First-principles data

We ran PBEsol on In7GaAl2P6As4 (space group C2) (remark: doubtful: it relaxed to a cell whose proportions differ from the given one's by over 8%) and found that its electron effective mass is 0.05 electron masses. We ran PBEsol+D3 on ordered Hg0.25Zn0.25Cd0.5S (space group Amm2) and found that its electron effective mass is 0.09 electron masses. We ran r2SCAN on ordered Mg0.5Zn0.5Se0.125Te0.875 (space group Pmm2) and found that its electron effective mass is 0.18 electron masses. When HgIn2PbI3Cl (space group Cm) is calculated with PBEsol, the electron effective mass is 0.29 electron masses. We ran r2SCAN on ordered Cs0.5Rb0.5HBr2 (space group I422) and found that its electron effective mass is 0.37 electron masses. We ran HSE06+D3(BJ) on a 2D sheet of ordered InSe0.5S0.5 (space group Imm2) (1L) and found that its electron effective mass is 0.22 electron masses. When FrLi2P (space group Pmmn) is calculated with mBEEF, the electron effective mass is 0.26 electron masses. We ran r²SCAN+D3(BJ) on Al2Si2O7 (space group C2/m) and found that its electron effective mass is 0.43 electron masses.